First-principles data

## ThLa<sub>2</sub>S<sub>5</sub> (Pnma, #62)
hybrid DFT (HSE06) results
calculated direct band gap: 2.26 eV

## Ba2PtGe3 (Fmmm)
DFT (r2SCAN) results
enthalpy of formation: -0.81 eV per atom

## AlGaN<sub>2</sub> (P3m1, #156)
r2SCAN+rVV10 with independent particles and HSE06's gap, at 589 nm results
Δn at 589 nm (for hν < direct E<sub>g</sub>): 0.038
n at 589 nm (for ħω < direct E<sub>g</sub>): 2.15

## NbRuO<sub>4</sub> (C2/m, #12)
DFT (r2SCAN) results
V/N: 11.2 Å^3/atom

## Li2CuSn2 (I41/amd)
r2SCAN+rVV10 results
minimum plasma energy ħω_p over all directions: 4.74 eV
maximum plasma frequency over all directions: 5.35 eV
ω<sub>p</sub>,a: 5.35 eV
plasma energy along the b direction: 5.35 eV
unscreened plasma frequency along c: 4.74 eV
root-mean-square band velocity at E<sub>F</sub>: 8.63 10⁵ m/s

## InRh<sub>3</sub>Sc<sub>2</sub> (P-3m1, #164)
DFT (r2SCAN) results
elastic shear modulus: 73 GPa
Young's modulus E: 190 GPa

## In<sub>2</sub>CuAsTe<sub>2</sub> (Cm, #8), temperature: 300, grain: 20
r2SCAN+rVV10 results
lattice contribution to the c-axis thermal conductivity at 300 K from Boltzmann transport theory at the r2SCAN level: 7.02 W/m·K

## La<sub>4</sub>Sb<sub>2</sub>Te (I-42d, #122)
revTPSS results
D<sub>calc</sub>: 6.90 g/cc
electronic density of states at the Fermi level N(E<sub>F</sub>): 0.94 per eV per atom

## potassium dititanate (C2/m, #12)
DFT (r2SCAN) results
enthalpy of formation: -2.91 eV per atom

## InGd<sub>3</sub>O<sub>6</sub> (Ia-3, #206), gap: HSE06, wavelength: 589, thickness: 500
r2SCAN with independent particles and HSE06's gap, at long wavelengths results
index of refraction n(λ → ∞) at the independent-particle level: 1.973
IPA birefringence Δn(0) in the static limit: 0.000

## Mg7Pd2Ga2 (C2/m)
DFT (r2SCAN) results
net magnetization: 0.00 μB per atom

## hafnium tungstate (C2/c, #15)
hybrid DFT (HSE06) results
calculated energy band gap: 4.66 eV

## Hg2BeTe3 (Cc), temperature: 300
Boltzmann equation in r2SCAN results
BTE-calculated mean phonon thermal conductivity κ<sub>ph</sub> at 300 K using the r²SCAN functional: 0.78 W/m·K
smallest principal value of the lattice thermal conductivity tensor at 300 K calculated with the r²SCAN functional: 0.70 W/m·K
κ<sub>L</sub>,max/κ<sub>L</sub>,min at 300 K (r2SCAN, BTE): 1.26
average frequency-normalised phonon linewidth at 300 K (Boltzmann transport, r2SCAN): 4.80 %
coherence fraction κ<sub>C</sub>/(κ<sub>P</sub> + κ<sub>C</sub>) at 300 K from r2SCAN BTE calculations: 11.96 %

## Ir<sub>2</sub>TaLi (Fm-3m, #225), spin polarisation off
DFT (r2SCAN) results
D<sub>calc</sub>: 16.62 g/cc
energy of cohesion: 6.62 eV per atom
electronic density of states at the Fermi level N(E<sub>F</sub>): 0.054 per eV per atom

## 16H polytype of CdI2 (P63mc)
hybrid DFT (HSE06) results
calculated energy band gap: 3.20 eV
measured: CdI2 (phase not stated): band gap 3.5 eV

## FeB-type titanium monosilicide
DFT (r2SCAN) results
majority-minus-minority spin polarisation of the current: 0.00 %
minimum plasma energy ħω_p over all directions: 2.43 eV
maximum plasma frequency over all directions: 2.51 eV
bulk resistivity times mean free path, ρ<sub>0λ</sub>: 31.6 10⁻¹⁶ Ω m²
ρλ along the best axis: 30.0 10⁻¹⁶ Ω m²
ρλ figure of merit along the least favorable axis: 32.4 10⁻¹⁶ Ω m²

## Mn<sub>2</sub>BiSrO<sub>6</sub> (I4mm, #107)
DFT (r2SCAN) results
D<sub>calc</sub>: 7.19 g/cc
ΔE vs. competing phases: 21 meV/atom
energy of cohesion: 4.91 eV per atom
electronic density of states at the Fermi level N(E<sub>F</sub>): 0.10 per eV per atom

## AlV<sub>6</sub>Ge (Pm-3, #200), (201)-oriented surface
DFT (r2SCAN) results
work function φ: 4.34 eV

## Pd<sub>5</sub>Te<sub>6</sub> (C2/m, #12)
DFT (r2SCAN) results
hyperbolic bandwidth: 0.00 eV
chroma √(a*² + b*²): 12
lightness L*: 91
CIELAB red–green component: -2
CIE 1976 colour parameter b*: 12
smallest principal value of ħω_p: 4.39 eV

## InPtLi<sub>2</sub> (F-43m, #216)
DFT (PBEsol) results
bulk modulus B<sub>0</sub>: 82 GPa

## Fe<sub>2</sub>Mn<sub>3</sub>Si<sub>3</sub> (P6<sub>3</sub>/mcm, #193)
DFT (r2SCAN) results
calculated energy band gap: 0.00 eV

## Ga<sub>9</sub>Ir<sub>3</sub>Sc<sub>2</sub> (Cmcm, #63)
DFT (r2SCAN) results
elastic shear modulus: 72 GPa
Young's modulus E: 186 GPa

## Cr<sub>2</sub>La<sub>3</sub>N<sub>6</sub> (I4/mmm, #139)
DFT (r2SCAN) results
minimum plasma energy ħω_p over all directions: 0.26 eV
maximum plasma frequency over all directions: 3.27 eV
ω<sub>p</sub>,a: 3.27 eV
plasma energy along the b direction: 3.27 eV
unscreened plasma frequency along c: 0.26 eV
root-mean-square band velocity at E<sub>F</sub>: 3.22 10⁵ m/s

## AgCaAs (Pnma, #62)
hybrid DFT (HSE06) results
calculated direct band gap: 0.33 eV